DFT results

formula, space group, system, method, remark, work function φ [eV]
MgZr3Ti2 (110), "P4/mmm, No. 123", 8.5 Å thick film, r2SCAN, -, 3.75
MgIn2 (001), "C2/c, No. 15", 13.7 Å thick film, r²SCAN+D3(BJ), -, 3.96
Mg2CuNiGe2, -, "film with its surfaces parallel to the (010) planes, t_film ≈ 12 Å, surface ∥ parent {001}_tet, In replacing the outermost Mg", r2SCAN, -, 4.42
NbV2Ga2 (001), "C2/m, No. 12", 9.7 Å thick film, HSE06, doubtful, 2.84
YAu2 (001), "I4/mmm, No. 139", 13.4 Å thick film, r²SCAN+SOC, -, 4.75
B11 TiAu (100), "P4/nmm, No. 129", 5.0 Å thick film, r2SCAN, -, 3.86
Nb2WTiO8 (010), "Cmmm, No. 65", 6.9 Å thick film, PBEsol, -, 4.27
Ta2Nb (100), "I4/mmm, No. 139", 6.6 Å thick film, vdW-DF-cx, -, 3.47
TiNb10 (001), "C2/m, No. 12", 12.3 Å thick film, HISS, -, 3.62
YZn2Ge2 (001), "Cmcm, No. 63", 7.9 Å thick film, mBEEF, -, 4.03
MoPt6Ni5, -, "film with its surfaces parallel to the (001) planes, t_film ≈ 11 Å, surface ∥ parent {110}_tet, Pd replacing the outermost Ni", HSE06, doubtful, 5.00
Ni6Zn2C (111), "Fm-3m, No. 225", 4.2 Å thick film, PBEsol, -, 5.20
Ta5Mo (100), "C2/m, No. 12", 19.6 Å thick film, MVS, -, 3.69
NiTa2Se6, -, "bismuth replacing selenium (site 2 of 3) in a sheet, 1 out of 18", r²SCAN+SOC, doubtful, 5.01
CaLa4N4 (001), "I4/m, No. 87", 5.3 Å thick film, r2SCAN, doubtful, 2.39
Mg4ScRh5, P4/mmm, "(110) surface, 4.4 Å film", r²SCAN+SOC, -, 3.90
LaRuFeP2 (100), "I-4m2, No. 119", 9.8 Å thick film, r2SCAN, -, 4.19
Zr2PtSi2Ge, -, "film with its surfaces parallel to the (100) planes, slab thickness of about 8 Å, indexed in the ordered cell, Ge atoms nearest the surface replaced with Ti", PBEsol, -, 4.05
CrGeO4 (110), "I41md, No. 109", 6.6 Å thick film, r²SCAN+rVV10, -, 7.07
Ir3InAl2 (110), "P4/mmm, No. 123", 8.4 Å thick film, r²SCAN+rVV10, -, 5.03
Cu3Si (111), "Pm-3m, No. 221", 4.2 Å thick film, HSE06, doubtful, 4.60
SrInP, Pnma, "(100) surface, 11.1 Å film", r2SCAN, -, 3.93
NpCl3 (0001), "P63/m, No. 176", 8.4 Å thick film, PBEsol, doubtful, 4.47
NbCuSn (010), "Pnma, No. 62", 7.8 Å thick film, r2SCAN, -, 4.25